Computed values

Cu₅Ga (space group Cmmm, orthorhombic), +2% biaxial strain in the (001) plane
functional: r²SCAN
minimum optical phonon frequency ω_min at the Γ point (imaginary modes negative): 125.3 cm^-1

GaAlB₂N₄ (space group Pm, monoclinic)
functional: PET-OMat-S (machine-learned potential)
remark: without LO-TO splitting
highest-frequency Γ mode without LO–TO splitting: 997 cm^-1

SrCaNCl (space group R-3m)
functional: PET-MAD-S 1.6 (machine-learned potential)
remark: without LO-TO splitting
highest-frequency Γ mode without LO–TO splitting: 484 cm^-1

Rb₂NaAgTiSe₄ (space group C222, orthorhombic)
functional: r2SCAN+D3(BJ)-ATM
volume: 30.7 Å^3/atom

Sc₃SnO (space group Pm-3m, cubic)
functional: GGA-PBEsol
near-Fermi-level density of states (DOS, window half-width ≈ 0.2 eV): 0.950 states/eV per atom
polycrystalline shear modulus in the Voigt-Reuss-Hill approximation: 38.33 GPa
modulus of elasticity (Hill average): 103.0 GPa
elastic constant C11: 145.3 GPa
elastic constant C12: 91.53 GPa
elastic constant C44: 48.63 GPa

KAsF6 (space group R-3), on the lattice of KPF6
functional: r²SCAN
average nearest-neighbour interatomic distance: 1.868 Å
average of the 6 shortest interatomic distances from the As site: 1.738 Å

CaMg2Al2Se6 (space group P1)
functional: GGA-PBEsol
low-frequency dielectric constant: 8.8

Zr₂TiSSe₅ (space group Cm, monoclinic), at 0.5 GPa
functional: HSE06+D3(BJ)
volume: 22.1 Å^3/atom

Zn₄S₃Te (space group R3m, rhombohedral), -1.5% uniaxial strain along [0001]
functional: PET-OMAD-S (machine-learned potential)
volume: 21.1 Å^3/atom

TiMoIr₃Co₃ (space group P-4m2, tetragonal)
functional: r2SCAN+rVV10
volume: 12.8 Å^3/atom

GaAlPN (space group P3m1)
functional: r²SCAN
mass density: 3.795 g/cc
average nearest-neighbour interatomic distance: 2.034 Å
cell length a: 3.513 Å
length of lattice vector c: 5.803 Å
average of the 4 shortest interatomic distances from the N site: 2.052 Å

Mn₂NiGe (space group P4/mmm, tetragonal)
functional: HSE
near-Fermi-level density of states (DOS, window half-width ≈ 0.4 eV): 0.343 states/eV per atom
spin polarization near the Fermi level: -21.02 %
largest local spin magnetic moment μ_spin: 4.220 Bohr magnetons

Pb₃SnS₄ (space group C2/m, monoclinic), +1.5% biaxial strain in the (001) plane
functional: r²SCAN
volume: 26.6 Å^3/atom

CsZnAs (space group P4/nmm, tetragonal)
functional: GGA-PBEsol
volume: 27.7 Å^3/atom

SrMgScPt₂ (space group I-4m2, tetragonal), on the lattice of SrMgTiPt2
functional: GGA-PBEsol
near-Fermi-level density of states (DOS, window half-width ≈ 0.2 eV): 0.445 states/eV per atom

CuIr₂ (space group P-3m1, trigonal)
functional: r²SCAN
volume: 13.5 Å^3/atom

orthorhombic MgSiN2 (space group Pna21), +2.4% uniaxial strain along [100]
functional: r2SCAN+D3(BJ)
direction-averaged optical dielectric constant: 4.085
n_avg (long-wavelength limit, mean over directions): 2.021

Y₂ScInN₄ (space group Cmmm, orthorhombic), -2% uniaxial strain along [010]
functional: r²SCAN
total energy per atom referenced to zero strain: 4.386 meV atom⁻¹
uniaxial stress (+ tensile, − compressive): -5.230 GPa

MgY₃N (space group Pm-3m, cubic), +1.5% biaxial strain in the (001) plane
functional: optB86b-vdW
total energy per atom referenced to zero strain: 4.150 meV atom⁻¹
average in-plane stress (σxx + σyy)/2 (tensile > 0): 1.881 GPa

Al₄PAsSb₂ (space group R3m, rhombohedral)
functional: PET-OMat-S+D3(BJ) (machine-learned potential)
polycrystalline shear modulus in the Voigt-Reuss-Hill approximation: 32.03 GPa
modulus of elasticity (Hill average): 82.20 GPa
elastic constant C11: 108.9 GPa
elastic constant C12: 40.27 GPa
elastic constant C13: 36.51 GPa
elastic constant C33: 124.9 GPa

Zr₂TaNb₅S₁₂ (space group P1, triclinic)
functional: TM
formation enthalpy: -1.21 eV/atom

KScGeBr₃Cl₃ (space group P1, triclinic)
functional: LC-ωPBE
calculated lowest direct band-gap energy E_dir: 9.158 eV

CAl₄Cl₆O (space group R3m, rhombohedral)
functional: rVV10
formation enthalpy: -1.11 eV/atom

HfTaNi₄Si₄ (space group Cmmm, orthorhombic)
functional: MACE-MPA-0 (machine-learned potential)
transverse elastic wave velocity in the polycrystal: 2.869 km/s
Debye temperature from elastic constants: 404.1 K